Computed values

compound & symmetry & functional & result \\
\hline
Sc₂GaSi₂ & P4/mbm, tetragonal & r2SCAN & resistivity–mean free path product along the worst axis 22.5 ×10⁻¹⁶ Ω m² \\
Ca₃Au₂Zn & Pnma, orthorhombic & r2SCAN & resistivity–mean free path product along the worst axis 38.2 ×10⁻¹⁶ Ω m² \\
Y₂ScB₆ & Pbam, orthorhombic & r2SCAN & resistivity–mean free path product along the worst axis 32.3 ×10⁻¹⁶ Ω m² \\
Ti₆NiCu & I4/mmm, tetragonal & r2SCAN & resistivity–mean free path product along the worst axis 25.8 ×10⁻¹⁶ Ω m² \\
Sr3ThTe7 & Imm2 & r²SCAN+rVV10 & resistivity–mean free path product along the worst axis 730 ×10⁻¹⁶ Ω m² \\
Sc₄CuAl & Cm, monoclinic & r2SCAN & resistivity–mean free path product along the worst axis 64.2 ×10⁻¹⁶ Ω m²; current spin polarization -4 % \\
Sr₂Pd₃Sb₂As & Immm, orthorhombic & r2SCAN & resistivity–mean free path product along the worst axis 41.0 ×10⁻¹⁶ Ω m² \\
CaAu2Ga3 & C2/m & r2SCAN & resistivity–mean free path product along the worst axis 25.7 ×10⁻¹⁶ Ω m² \\
Ti2AlC & R3m & r2SCAN & resistivity–mean free path product along the worst axis 101 ×10⁻¹⁶ Ω m² \\
Sc₂ZrGa₃ & Cmmm, orthorhombic & r2SCAN & resistivity–mean free path product along the worst axis 21.1 ×10⁻¹⁶ Ω m² \\
Sc3Cu2Ga9 & Immm & r2SCAN & resistivity–mean free path product along the worst axis 23.9 ×10⁻¹⁶ Ω m² \\
AgAu₆Al₂ & C2/m, monoclinic & r2SCAN & resistivity–mean free path product along the worst axis 15.6 ×10⁻¹⁶ Ω m² \\